DFT results

PBE run on CoNiSi4 (Pmmn, orthorhombic) finished: ΔH_f = -0.45 eV atom⁻¹
SCAN run on SnGeBi2Sb2Te8, sheet (remark: doubtful: it includes the strain energy of another functional's geometry) finished: ΔH_f = -0.09 eV atom⁻¹
PBE run on AsGa5NP3 (Cm, monoclinic) finished: ΔH_f = -0.31 eV atom⁻¹
MACE-MPA-0 (machine-learned potential) run on Ag4Bi2Ca (R-3m, rhombohedral) finished: ΔH_f = -0.18 eV atom⁻¹
PBEsol run on MoSeTe (R3m), sheet, 1 layer (remark: doubtful: it includes the strain energy of another functional's geometry) finished: ΔH_f = -0.47 eV atom⁻¹
PBEsol run on LiAgF2 (Pmn21) (remark: doubtful: it includes the strain energy of another functional's geometry) finished: ΔH_f = -1.97 eV atom⁻¹
revTPSS run on Cu3Rh (Cmmm, orthorhombic) (remark: doubtful: it includes the strain energy of another functional's geometry) finished: ΔH_f = 0.04 eV atom⁻¹
MACE-MPA-0 (machine-learned potential) run on KSbO3 (R-3) finished: ΔH_f = -1.79 eV atom⁻¹
PET-OMAD-S (machine-learned potential) run on GeSi (Pmma, orthorhombic) finished: ΔH_f = 0.01 eV atom⁻¹
PBEsol run on AlRu3Zr2 (P-3m1, trigonal) finished: ΔH_f = -0.68 eV atom⁻¹
r2SCAN run on HfVSi (P4/nmm) finished: ΔH_f = -0.78 eV atom⁻¹
PET-OMat-S (machine-learned potential) run on Co3Fe2Ni3 (P-4m2, tetragonal) finished: ΔH_f = -0.04 eV atom⁻¹
r²SCAN+rVV10 run on Bi3SbTe6 (Cm, monoclinic) (remark: doubtful: it includes the strain energy of another functional's geometry) finished: ΔH_f = -0.23 eV atom⁻¹
r2SCAN run on rhombohedral lanthanum aluminum oxide finished: ΔH_f = -3.69 eV atom⁻¹; vs experiment: formation enthalpy = -1801.6 kJ/mol (perovskite, 298 K)
PET-MAD-S 1.6 (machine-learned potential) run on BiGe2SbTe5 (Cm, monoclinic) finished: ΔH_f = -0.08 eV atom⁻¹
SevenNet-0+D3(BJ) (machine-learned potential) run on Ga2SeTe (R3m, rhombohedral), free-standing 2D crystal, 1 ML finished: ΔH_f = -0.36 eV atom⁻¹
rSCAN run on In2SeS (P-3m1), sheet, 1 layer (remark: doubtful: it includes the strain energy of another functional's geometry) finished: ΔH_f = -0.67 eV atom⁻¹
PBE run on GeSi4Sn (P3m1, trigonal) finished: ΔH_f = 0.10 eV atom⁻¹
PBEsol run on Cl8K5MnNa (Immm, orthorhombic) finished: ΔH_f = -1.79 eV atom⁻¹
LAK run on AsBrCd2 (R3m, rhombohedral), free-standing 2D crystal, 1 ML (remark: doubtful: it includes the strain energy of another functional's geometry) finished: ΔH_f = -0.51 eV atom⁻¹
r²SCAN+D3(BJ) run on InGaSe2 (P63mc), sheet, 1 layer (remark: doubtful: it includes the strain energy of another functional's geometry) finished: ΔH_f = -0.60 eV atom⁻¹
MACE-MPA-0+D3(BJ) (machine-learned potential) run on GeHf2O8Ti (P1, triclinic) finished: ΔH_f = -3.15 eV atom⁻¹
MACE-MPA-0+D3(BJ) (machine-learned potential) run on BaO6SrZr2 (Cmcm, orthorhombic) finished: ΔH_f = -3.47 eV atom⁻¹
LDA run on Pb2SeTe (R-3m, rhombohedral) finished: ΔH_f = -0.44 eV atom⁻¹